First-principles data

At the PET-MAD-S 1.6 (machine-learned potential) level, CdGa2SnAs4 (I-42m) shows a B_0 of 58 GPa.
According to HSE06, hexagonal ZnLuMg (No. 189) has a B_0 of 56 GPa.
At the MACE-MPA-0 (machine-learned potential) level, cubic Rh4Nb4SbAs3 (No. 215) shows a B_0 of 166 GPa.
According to PBEsol, MgZn4Se4Te (Imm2) has a B_0 of 58 GPa.
According to SevenNet-l3i5 (machine-learned potential), Sn2Ge2S3Se (Cm) (remark: doubtful: it relaxed to a cell whose proportions differ from the given one's by over 8%) has a B_0 of 32 GPa.
At the rVV10 level, trigonal Sn4S3Se3Te2 (No. 156) shows a B_0 of 34 GPa.
According to PBEsol, tetragonal GaAgMg2Te4 (No. 121) has a B_0 of 42 GPa.
According to PBEsol, orthorhombic PdRuSi2 (No. 26) has a B_0 of 205 GPa.
At the PET-OMat-S (machine-learned potential) level, orthorhombic MoHfC (No. 69) shows a B_0 of 228 GPa.
According to SevenNet-0 (machine-learned potential), monoclinic Pb3SnO8 (No. 6) has a B_0 of 80 GPa.
At the PBEsol level, orthorhombic Cd4MgSeTe4 (No. 44) shows a B_0 of 42 GPa.
According to PET-MAD-S 1.6 (machine-learned potential), CdScAsS (R3m) has a B_0 of 57 GPa.
According to Stillinger-Weber (force field), trigonal Zn2CdS2Te (No. 156) has a B_0 of 83 GPa.
According to PET-MAD-S 1.6 (machine-learned potential), tetragonal AgLaCa2F8 (No. 139) has a B_0 of 78 GPa.
At the PBEsol level, hexagonal ZnNaP (No. 194) shows a B_0 of 45 GPa.
At the MACE-MPA-0 (machine-learned potential) level, orthorhombic Ni2CuMo (No. 25) shows a B_0 of 189 GPa.
According to SevenNet-0 (machine-learned potential), hexagonal ZnNb4SiC2 (No. 187) has a B_0 of 162 GPa.
According to PBEsol, cubic InNiIrSc (No. 216) has a B_0 of 162 GPa.
According to PBEsol, Hg4S2SeTe (I-4) has a B_0 of 53 GPa.
At the PET-MAD-S 1.6 (machine-learned potential) level, tetragonal ScBaF5 (No. 123) shows a B_0 of 103 GPa.
According to rVV10, trigonal Re2S2SeTe (No. 156) has a B_0 of 52 GPa.
According to PBEsol, monoclinic InCuSO (No. 12) has a B_0 of 92 GPa.
According to PBEsol, tetragonal SnCu2MgSe4 (No. 111) has a B_0 of 61 GPa.
At the optPBE-vdW level, rhombohedral KHSe (No. 160) shows a B_0 of 14 GPa.